| Formula | Symmetry | Theory | Result |
|---|---|---|---|
| Ta2Cr4Al3C3 | C2/c, no. 15 | r²SCAN | plasma frequency 1.77 eV; rms Fermi velocity 2.32 ×10⁵ m/s; resistivity times mean free path 39.7 ×10⁻¹⁶ Ω m²; lowest plasma frequency 1.10 eV; highest plasma frequency 2.18 eV; resistivity times mean free path along best axis 27.7 ×10⁻¹⁶ Ω m² |
| CaMgGa | P-62m, no. 189 | r²SCAN | plasma frequency 4.10 eV; rms Fermi velocity 5.15 ×10⁵ m/s; resistivity times mean free path 16.1 ×10⁻¹⁶ Ω m²; lowest plasma frequency 3.30 eV; highest plasma frequency 5.36 eV; resistivity times mean free path along best axis 10.6 ×10⁻¹⁶ Ω m² |
| Sr3Ag3Al8 | Immm, no. 71 | r²SCAN | plasma frequency 3.68 eV; rms Fermi velocity 5.92 ×10⁵ m/s; resistivity times mean free path 22.3 ×10⁻¹⁶ Ω m²; lowest plasma frequency 3.38 eV; highest plasma frequency 3.88 eV; resistivity times mean free path along best axis 19.8 ×10⁻¹⁶ Ω m² |
| Y6As2TeS3 | C2/m | r²SCAN | plasma frequency 3.20 eV; rms Fermi velocity 5.37 ×10⁵ m/s; resistivity times mean free path 27.4 ×10⁻¹⁶ Ω m²; lowest plasma frequency 2.78 eV; highest plasma frequency 3.56 eV; resistivity times mean free path along best axis 23.0 ×10⁻¹⁶ Ω m² |
| CuAu2GeSe4 | I-4 | r²SCAN | plasma frequency 2.63 eV; rms Fermi velocity 3.09 ×10⁵ m/s; resistivity times mean free path 24.7 ×10⁻¹⁶ Ω m²; lowest plasma frequency 2.47 eV; highest plasma frequency 2.71 eV; resistivity times mean free path along best axis 22.4 ×10⁻¹⁶ Ω m² |
| Y2Ru | I4/mmm | r2SCAN+rVV10 | plasma frequency 3.67 eV; rms Fermi velocity 5.73 ×10⁵ m/s; resistivity times mean free path 21.6 ×10⁻¹⁶ Ω m²; lowest plasma frequency 3.10 eV; highest plasma frequency 4.59 eV; resistivity times mean free path along best axis 14.9 ×10⁻¹⁶ Ω m² |
| YPd2Bi | Pmmn, no. 59 | r²SCAN | plasma frequency 2.23 eV; rms Fermi velocity 4.78 ×10⁵ m/s; resistivity times mean free path 51.7 ×10⁻¹⁶ Ω m²; lowest plasma frequency 1.97 eV; highest plasma frequency 2.52 eV; resistivity times mean free path along best axis 44.4 ×10⁻¹⁶ Ω m² |
| EuPuF6 | R-3m, no. 166 | r2SCAN+U | plasma frequency 0.48 eV; rms Fermi velocity 0.42 ×10⁵ m/s; resistivity times mean free path 92.3 ×10⁻¹⁶ Ω m²; lowest plasma frequency 0.48 eV; highest plasma frequency 0.50 eV; resistivity times mean free path along best axis 87.8 ×10⁻¹⁶ Ω m² |
| Lu5Si3C | P63/mcm, no. 193 | r²SCAN | plasma frequency 2.35 eV; rms Fermi velocity 2.66 ×10⁵ m/s; resistivity times mean free path 26.6 ×10⁻¹⁶ Ω m²; lowest plasma frequency 1.53 eV; highest plasma frequency 3.44 eV; resistivity times mean free path along best axis 14.4 ×10⁻¹⁶ Ω m² |
| Zr2Mn3Fe | Ama2, no. 40 | r²SCAN | plasma frequency 1.43 eV; rms Fermi velocity 1.23 ×10⁵ m/s; resistivity times mean free path 31.9 ×10⁻¹⁶ Ω m²; lowest plasma frequency 1.23 eV; highest plasma frequency 1.72 eV; resistivity times mean free path along best axis 22.7 ×10⁻¹⁶ Ω m² |
| NbRhTe4 | Pmn21, no. 31 | r2SCAN+rVV10 | plasma frequency 1.09 eV; rms Fermi velocity 3.01 ×10⁵ m/s; resistivity times mean free path 134 ×10⁻¹⁶ Ω m²; lowest plasma frequency 0.79 eV; highest plasma frequency 1.50 eV; resistivity times mean free path along best axis 72.3 ×10⁻¹⁶ Ω m² |
| La4N3 | R-3m, no. 166 | r2SCAN+rVV10 | plasma frequency 2.85 eV; rms Fermi velocity 4.45 ×10⁵ m/s; resistivity times mean free path 28.2 ×10⁻¹⁶ Ω m²; lowest plasma frequency 2.54 eV; highest plasma frequency 3.00 eV; resistivity times mean free path along best axis 25.9 ×10⁻¹⁶ Ω m² |
| TaW7 | P4/mmm, no. 123 | r²SCAN | plasma frequency 6.21 eV; rms Fermi velocity 8.81 ×10⁵ m/s; resistivity times mean free path 12.7 ×10⁻¹⁶ Ω m²; lowest plasma frequency 6.17 eV; highest plasma frequency 6.23 eV; resistivity times mean free path along best axis 12.5 ×10⁻¹⁶ Ω m² |
| La2RuAl3 | P63/mmc, no. 194 | r²SCAN | plasma frequency 2.76 eV; rms Fermi velocity 4.59 ×10⁵ m/s; resistivity times mean free path 32.7 ×10⁻¹⁶ Ω m²; lowest plasma frequency 2.19 eV; highest plasma frequency 3.00 eV; resistivity times mean free path along best axis 29.8 ×10⁻¹⁶ Ω m² |
| Pd3Zn7 | C2/m | r²SCAN | plasma frequency 7.41 eV; rms Fermi velocity 10.0 ×10⁵ m/s; resistivity times mean free path 9.27 ×10⁻¹⁶ Ω m²; lowest plasma frequency 6.71 eV; highest plasma frequency 7.73 eV; resistivity times mean free path along best axis 8.52 ×10⁻¹⁶ Ω m² |
| La2Au | C2/m, no. 12 | r²SCAN | plasma frequency 3.06 eV; rms Fermi velocity 3.63 ×10⁵ m/s; resistivity times mean free path 20.5 ×10⁻¹⁶ Ω m²; lowest plasma frequency 2.74 eV; highest plasma frequency 3.31 eV; resistivity times mean free path along best axis 17.6 ×10⁻¹⁶ Ω m² |
| La2Pd6SbP | Pmmn, no. 59 | r²SCAN | plasma frequency 2.86 eV; rms Fermi velocity 4.21 ×10⁵ m/s; resistivity times mean free path 27.1 ×10⁻¹⁶ Ω m²; lowest plasma frequency 2.75 eV; highest plasma frequency 3.01 eV; resistivity times mean free path along best axis 25.1 ×10⁻¹⁶ Ω m² |
| Ba2Pd6SbAs | R-3m, no. 166 | r²SCAN | plasma frequency 2.74 eV; rms Fermi velocity 3.48 ×10⁵ m/s; resistivity times mean free path 24.9 ×10⁻¹⁶ Ω m²; lowest plasma frequency 2.13 eV; highest plasma frequency 3.00 eV; resistivity times mean free path along best axis 21.5 ×10⁻¹⁶ Ω m² |
| Al6Am4PoO12 | I-43m, no. 217 | r²SCAN | plasma frequency 0.27 eV; rms Fermi velocity 1.71 ×10⁵ m/s; spin polarisation of current -97 % |
| Sc5MgGa4 | P4/mmm, no. 123 | r²SCAN | plasma frequency 2.96 eV; rms Fermi velocity 3.57 ×10⁵ m/s; resistivity times mean free path 22.1 ×10⁻¹⁶ Ω m²; lowest plasma frequency 2.04 eV; highest plasma frequency 3.33 eV; resistivity times mean free path along best axis 17.4 ×10⁻¹⁶ Ω m² |
| AcAmB12 | P4/mmm, no. 123 | r²SCAN | plasma frequency 3.35 eV; rms Fermi velocity 7.08 ×10⁵ m/s; resistivity times mean free path 32.1 ×10⁻¹⁶ Ω m²; lowest plasma frequency 3.02 eV; highest plasma frequency 3.51 eV; resistivity times mean free path along best axis 29.6 ×10⁻¹⁶ Ω m² |
| Sr2AgAu3 | Cm, no. 8 | r²SCAN | plasma frequency 4.34 eV; rms Fermi velocity 7.91 ×10⁵ m/s; resistivity times mean free path 21.5 ×10⁻¹⁶ Ω m²; lowest plasma frequency 3.78 eV; highest plasma frequency 4.83 eV; resistivity times mean free path along best axis 17.2 ×10⁻¹⁶ Ω m² |
| Ca3PdBi3 | C2/m, no. 12 | r2SCAN+rVV10 | plasma frequency 2.67 eV; rms Fermi velocity 4.65 ×10⁵ m/s; resistivity times mean free path 33.9 ×10⁻¹⁶ Ω m²; lowest plasma frequency 1.55 eV; highest plasma frequency 3.19 eV; resistivity times mean free path along best axis 24.7 ×10⁻¹⁶ Ω m² |
| CaAgGe2 | Pnma, no. 62 | r²SCAN | plasma frequency 3.32 eV; rms Fermi velocity 5.93 ×10⁵ m/s; resistivity times mean free path 28.4 ×10⁻¹⁶ Ω m²; lowest plasma frequency 2.03 eV; highest plasma frequency 4.43 eV; resistivity times mean free path along best axis 16.8 ×10⁻¹⁶ Ω m² |